Calculated properties

rearranged form of fluorinated β-Ga2O3(010), with terminal F and bridging F, after replacing 1.5 O per nm² by 2 F each, reaction O(surface) + F2(g) → 2 F(surface) + 1/2 O2(g), 1.37 nm² supercell by rev-vdW-DF2//r²SCAN+rVV10 (remark: not checked against measurements) -> mean reaction energy between zero coverage and this coverage -3.77 eV
zinc-blende SiGe, palladium interstitial migration, an ordered alloy, path: the lowest for long-range travel, charge 0 by DFT-PBEsol (remark: not checked against measurements) -> migration barrier 0.28 eV, migration volume ΔV_m = ∂E_m/∂P -1.1 Å3, strain derivative of the migration barrier for biaxial strain in the (001) plane (tensile positive), minimum over orientations 6 meV/%, strain derivative of the migration barrier for biaxial strain in the (001) plane (tensile positive), maximum over orientations 10 meV/%, lowest (signed) strain coefficient of the migration energy among orientations, under uniaxial tension along [110] -7 meV/%, maximum strain derivative of the migration barrier over orientations, uniaxial stress along [110] (tensile strain positive) 16 meV/%
N occupying the oxygen site in amorphous 1:2:1 In-Ga-Zn oxide, at an O site with original Ga–O bond lengths of 1.88, 1.93 and 1.98 Å by DD-PBE0 (remark: a learned potential made the glass; not checked against measurements, and a related check on crystals missed; a single hole may be bound too weakly; one site in one model; includes a lasting rearrangement of the glass) -> effective correlation energy U -0.50 eV
SiH₃SiH₂(ads) → SiH₃(ads) + SiH₂(ads) on ScSi(010) (Sc/Si termination, cell axes c < a < b) by rev-vdW-DF2 -> Si···Si distance in the TS, breaking bond 2.65 Å, magnitude of the TS imaginary frequency with the slab atoms held fixed 69 cm⁻¹, net atomic Bader charges summed over the adsorbate in the transition state -1.37 e, ZPVE correction to the forward barrier height -0.09 eV
gaseous In(OSiH3), name: (siloxo)indium by ωB97X-D3(BJ) -> E_ZPE 0.771 eV, highest normal-mode frequency (harmonic) 2216 cm⁻¹
isolated neutral Ba–Hf diatomic system, lowest state found, E_int/V_nn, with V_nn the nuclear repulsion energy by scalar-relativistic r²SCAN (remark: not checked against measurements; lacks spin-orbit coupling, which matters here) -> screening function Φ(R = 1.1 Å) 0.00378, screening function Φ(R = 1.2 Å) 0.00274, screening function Φ(R = 1.3 Å) 0.00200, screening function Φ(R = 1.4 Å) 0.00144, screening function Φ(R = 1.5 Å) 0.00103, screening function Φ(R = 1.6 Å) 0.000738
wurtzite GaN with 4.17% B on the cation sublattice, (0001) epitaxial film, biaxial strain of +2%, alloy modelled by one Ga₄₆B₂N₄₈ SQS, spatially uniform P reversal passing through hexagonal BN-like layers by r²SCAN+rVV10 (remark: this method missed its lab check; real films switch at far lower fields) -> intrinsic switching field from the maximum slope of the energy path, forward 38.1 MV/cm, intrinsic coercive field from max. dE/dP along the path, backward switching 38.1 MV/cm
sapphire (Al₂O₃), vacancy-silicon pair (V_O–Si_Al), charge 0, spin 1/2, about C1 symmetry, nucleus: O with 1 Si at 1.78 Å and 3 Al at 1.86 to 2.03 Å, 1.78 Å from the atom with the most spin by r²SCAN on HSE06 geometries (remark: this charge is never the stable one; in a test radical the isotropic part was over 25% off the all-electron value) -> isotropic ¹⁷O hyperfine constant A_iso -38.1 MHz, axial component of the ¹⁷O hyperfine tensor, (A∥ − A_iso)/2 -4.17 MHz
gas-phase dissociative ionization e⁻ + SnHMe2 → SnHMe + CH3⁺ + 2 e⁻ by CCSD(T)//ωB97X-D3(BJ) (remark: not checked against measurements) -> minimum energy thermochemically required for the reaction at 0 K 11.49 eV
the aqueous cleavage of the Si-C bond of Si(OH)3-C≡CH (a cluster model of a low-k film, as made or after a plasma) by acid hydrolysis with H3O⁺, 3 further explicit waters, etchant at 1 mol/L, associative path by DLPNO-CCSD(T)/CBS//B3LYP-D4 plus ωB97M-V/SMD solvation (remark: this method missed its lab check; probably too high, as the hydronium must stay beside the bond) -> G_rel of the reactant complex (RC) at 25 °C, with the infinitely separated reactants set to zero 33.4 kJ mol⁻¹, ΔG of TS1 for Si-O bond formation at 25 °C with respect to the separate reactants 83.7 kJ mol⁻¹, Gibbs free energy of the intermediate (adduct) relative to the separated reactants at 25 °C 78.7 kJ mol⁻¹, ΔG‡ of TS2 for Si–C cleavage with 3 H transfers at 25 °C, measured from the separated reactants 161.9 kJ mol⁻¹, free energy of the product complex with respect to the isolated reactants at 25 °C -23.2 kJ mol⁻¹
α-cristobalite SiO2(101) with 4.9 single silanols per nm², C atom (in C4H13HfN2O; bonded to 3 H and N; C-N 1.47 Å; one of 3 alike) of the adsorbed product of the step O-Hf(C5H5)(NMe2)2* + H2O → O-Hf(NMe2)2(OH)* + CpH (earlier: HfCp(NMe2)3 binds at O-H and loses NMe2 as HNMe2), coverage 0.61 per nm² by HSE06 ΔSCF on r²SCAN+rVV10 geometries (remark: not checked against measurements; the product may have lower forms) -> ΔBE(C 1s) vs. C bonded to 3 H and 1 N in HfCp(NMe2)3(g) 0.24 eV
WCl5 adsorbed on hydroxylated rutile SnO2(110), with 4.7 terminal OH and 4.7 bridging OH per nm², coverage 0.78 per nm², intact by r²SCAN+rVV10 (remark: the gap nearly closes, so it's sensitive to the cell and method; a bond of the surface opens) -> nonlocal dispersion contribution to the adsorption energy -0.54 eV, zero-point energy change upon adsorption (ΔZPE) 0.03 eV, highest harmonic ν̃ of the adsorbate 373 cm⁻¹